1. In2Ga3P4Sb (R3m, no. 160), +0.8% biaxial strain parallel to (0001): PET-MAD-S 1.6 (machine-learned potential) frequency of the lowest Γ-point optical mode (negative values denote imaginary frequencies) 39.23 1/cm
2. Ca2AuO2Br (R-3m, no. 166): GGA-PBEsol frequency of the lowest Γ-point optical mode (negative values denote imaginary frequencies) 70.66 1/cm, average electronic part of the relative permittivity 4.402, mean long-wavelength refractive index 2.098, Δn (ne − no) -0.050